compound & space group & system & functional & remark & result \\
\hline
phenakite-type Be$_{2}$GeO$_{4}$ & - & - & a learned potential, at 300 K with vibrations, on a structure that the potential relaxed and DFT didn't & - & volume at 300 K with vibrations by a learned potential 9.43 Å³ per atom \\
Hf4S7Cl & P3m1 & - & r2SCAN+rVV10 & - & plasma frequency along a 2.65 eV; plasma frequency along b 2.65 eV; plasma frequency along c 0.59 eV; highest plasma frequency of any direction 2.65 eV \\
MgRhTe & F$\bar{4}$3m, cubic & spin-orbit: if heavy & Ziman's formula (on r2SCAN's electron-phonon coupling, with PBEsol's spin-orbit correction) & - & rise of the phonon-limited resistivity with temperature at 300 K in r2SCAN, with any correction for spin-orbit coupling 0.351 % per K \\
monoclinic GaCs3OS2 & P2_1/c, No. 14 & - & DD-r2SCANH with spin-orbit coupling & - & excess of the least direct gap over the band gap by DD-r2SCANH 0.10 eV \\
SnTe2 & P-3m1 & (01-12) surface & r2SCAN+rVV10 & - & surface energy 0.24 J/m² \\
TiGe2O6 & P42/mnm & - & r2SCAN+U & - & energy of formation -2.35 eV per atom \\
RbCd7Tl3In3Sb13 & R3m & - & r2SCAN+rVV10 & - & energy of formation -0.12 eV per atom \\
Cs3YBiSb & Pbcm & - & HSE06 & - & calculated least direct gap 1.08 eV; calculated band gap with spin-orbit coupling 0.91 eV \\
Gd2Mn2Ni5Cu3 & Cmcm & (010) surface & r²SCAN & - & work function 3.83 eV \\
MnGeO$_{4}$ & P2/c, monoclinic & - & r²SCAN & without scattering by spins & lattice thermal conductivity along a at 300 K by the Boltzmann equation in r2SCAN 28.52 W/(m K); lattice thermal conductivity along b at 300 K by the Boltzmann equation in r2SCAN 27.82 W/(m K); lattice thermal conductivity along c at 300 K by the Boltzmann equation in r2SCAN 32.22 W/(m K); mean lattice thermal conductivity with one isotope of each element at 300 K by the Boltzmann equation in r2SCAN 30.22 W/(m K); lattice thermal conductivity in its best direction at 300 K by the Boltzmann equation in r2SCAN 33.22 W/(m K) \\
Pt$_{5}$Te$_{6}$ & P$\bar{3}$1c, trigonal & - & r2SCAN+D4 & - & energy of formation -0.23 eV per atom \\
CdZnS$_{2}$ & I$\bar{4}$2d, tetragonal & - & r2SCAN+rVV10 & - & calculated least direct gap 1.96 eV \\